* Co2AgCu3Al2 (space group R3m): PBEsol+DMFT maximum PM-phase persistent d-shell moment 0.615 Bohr magnetons, max. instantaneous d moment 1.481 Bohr magnetons, quasiparticle mass enhancement 1.792
* orthorhombic Ti₂VIr₂CoAl₂ (space group I222): PBEsol+DMFT maximum PM-phase persistent d-shell moment 2.394 Bohr magnetons, max. instantaneous d moment 2.803 Bohr magnetons
* cubic K₂MnFeC₆N₆ (space group Fm3̄m): PBEsol+DMFT maximum PM-phase persistent d-shell moment 4.748 Bohr magnetons, max. instantaneous d moment 4.774 Bohr magnetons
* orthorhombic SrCoF₄ (space group Cmcm): PBEsol+DMFT maximum PM-phase persistent d-shell moment 2.922 Bohr magnetons, max. instantaneous d moment 2.935 Bohr magnetons
* monoclinic SnMoSe₃Te (space group Pm): PBEsol+DMFT maximum PM-phase persistent d-shell moment 0.201 Bohr magnetons, max. instantaneous d moment 1.827 Bohr magnetons, quasiparticle mass enhancement 1.104
* cubic quadruple perovskite LaMn₇O₁₂, external pressure of 4 GPa: PBEsol+DMFT maximum PM-phase persistent d-shell moment 3.955 Bohr magnetons, max. instantaneous d moment 4.032 Bohr magnetons
* tetragonal InTaNi₂ (space group P4/mmm): PBEsol+DMFT maximum PM-phase persistent d-shell moment 0.068 Bohr magnetons, max. instantaneous d moment 1.026 Bohr magnetons, quasiparticle mass enhancement 1.170
* L10 PtMn, ε_[100] = +1.5%, uniaxial: PBEsol+DMFT maximum PM-phase persistent d-shell moment 3.792 Bohr magnetons, max. instantaneous d moment 3.918 Bohr magnetons
* MgBeMn2Te4 (space group Cm): PBEsol+DMFT maximum PM-phase persistent d-shell moment 4.752 Bohr magnetons, max. instantaneous d moment 4.778 Bohr magnetons
* tetragonal Y₅NiSe₄ (space group I4/m): PBEsol+DMFT maximum PM-phase persistent d-shell moment 0.044 Bohr magnetons, max. instantaneous d moment 1.015 Bohr magnetons, quasiparticle mass enhancement 1.022
* tetragonal SrRh₄P₃ (space group P4/mmm): PBEsol+DMFT maximum PM-phase persistent d-shell moment 0.009 Bohr magnetons, max. instantaneous d moment 1.199 Bohr magnetons, quasiparticle mass enhancement 1.060
* monoclinic Sr₂RuFeO₆ (space group C2/m), ε_[100] = +1%, uniaxial: PBEsol+DMFT maximum PM-phase persistent d-shell moment 4.603 Bohr magnetons, max. instantaneous d moment 4.642 Bohr magnetons
* trigonal Hf₂VS₂Se₄ (space group P3̄m1), ε_[0001] = +1.6%, uniaxial: PBEsol+DMFT maximum PM-phase persistent d-shell moment 0.973 Bohr magnetons, max. instantaneous d moment 1.986 Bohr magnetons, quasiparticle mass enhancement 1.934
* trigonal W₂VSe₄Te₂ (space group P3m1): PBEsol+DMFT maximum PM-phase persistent d-shell moment 0.808 Bohr magnetons, max. instantaneous d moment 2.030 Bohr magnetons, quasiparticle mass enhancement 1.622
* monoclinic SrCaFeN₂ (space group C2/m), ε_[100] = -2.25%, uniaxial: PBEsol+DMFT maximum PM-phase persistent d-shell moment 3.091 Bohr magnetons, max. instantaneous d moment 3.263 Bohr magnetons
* tetragonal SrPd₂SnP (space group I4mm), +2.4% (001) biaxial strain, out-of-plane dimension fixed: PBEsol+DMFT maximum PM-phase persistent d-shell moment 0.000 Bohr magnetons, max. instantaneous d moment 0.677 Bohr magnetons, quasiparticle mass enhancement 1.012
* tetragonal Fe₄CoGa₅ (space group P4/mmm): PBEsol+DMFT maximum PM-phase persistent d-shell moment 0.711 Bohr magnetons, max. instantaneous d moment 1.816 Bohr magnetons, quasiparticle mass enhancement 1.799
* tetragonal Ag₄Ni₄Bi (space group I4/mmm), in the Ag₄Cd₄Bi lattice: PBEsol+DMFT maximum PM-phase persistent d-shell moment 0.749 Bohr magnetons, max. instantaneous d moment 1.041 Bohr magnetons, quasiparticle mass enhancement 7.268
* Pt3Pd5 (space group I-4m2): PBEsol+DMFT maximum PM-phase persistent d-shell moment 0.088 Bohr magnetons, max. instantaneous d moment 0.766 Bohr magnetons, quasiparticle mass enhancement 1.091
* rhombohedral FeCoNi₃ (space group R3m), external pressure of 8 GPa: PBEsol+DMFT maximum PM-phase persistent d-shell moment 1.774 Bohr magnetons, max. instantaneous d moment 2.363 Bohr magnetons
* rhombohedral Ni₃N₂ (space group R3̄c), in the Cr₃N₂ lattice: PBEsol+DMFT maximum PM-phase persistent d-shell moment 0.169 Bohr magnetons, max. instantaneous d moment 1.155 Bohr magnetons, quasiparticle mass enhancement 1.407
* orthorhombic Mn₂Co₃NiAu₂N (space group Fmm2): PBEsol+DMFT maximum PM-phase persistent d-shell moment 3.609 Bohr magnetons, max. instantaneous d moment 3.765 Bohr magnetons
* Ti4MoSi3 (space group Cmmm), at 2 GPa: PBEsol+DMFT maximum PM-phase persistent d-shell moment 0.170 Bohr magnetons, max. instantaneous d moment 1.681 Bohr magnetons, quasiparticle mass enhancement 1.176
* CaCoF5 (space group Immm): PBEsol+DMFT maximum PM-phase persistent d-shell moment 3.803 Bohr magnetons, max. instantaneous d moment 3.826 Bohr magnetons
* triclinic PdO₂F₅ (space group P1), ε_[001] = -2.4%, uniaxial: PBEsol+DMFT maximum PM-phase persistent d-shell moment 0.033 Bohr magnetons, max. instantaneous d moment 1.023 Bohr magnetons, quasiparticle mass enhancement 1.006
* monoclinic MgMn₃SeSTe₂ (space group Cm): PBEsol+DMFT maximum PM-phase persistent d-shell moment 4.823 Bohr magnetons, max. instantaneous d moment 4.841 Bohr magnetons
* monoclinic SnMoS₄ (space group P2/m): PBEsol+DMFT maximum PM-phase persistent d-shell moment 0.441 Bohr magnetons, max. instantaneous d moment 1.869 Bohr magnetons, quasiparticle mass enhancement 1.254
* orthorhombic VTe₃ (space group Cmcm), external pressure of 2 GPa: PBEsol+DMFT maximum PM-phase persistent d-shell moment 0.260 Bohr magnetons, max. instantaneous d moment 1.935 Bohr magnetons, quasiparticle mass enhancement 1.206
* tetragonal Fe₄Al (space group I4/m): PBEsol+DMFT maximum PM-phase persistent d-shell moment 1.285 Bohr magnetons, max. instantaneous d moment 2.127 Bohr magnetons, quasiparticle mass enhancement 3.099
* trigonal Fe₃Al₂Ge (space group P3̄m1), in the Fe₃Al₂Si lattice: PBEsol+DMFT maximum PM-phase persistent d-shell moment 0.327 Bohr magnetons, max. instantaneous d moment 1.641 Bohr magnetons, quasiparticle mass enhancement 1.456
* tetragonal Fe₄Pd₄Ni (space group I4/mmm): PBEsol+DMFT maximum PM-phase persistent d-shell moment 2.586 Bohr magnetons, max. instantaneous d moment 2.804 Bohr magnetons
* trigonal TiRu₂MoN₄ (space group P3̄m1): PBEsol+DMFT maximum PM-phase persistent d-shell moment 0.447 Bohr magnetons, max. instantaneous d moment 1.731 Bohr magnetons, quasiparticle mass enhancement 1.322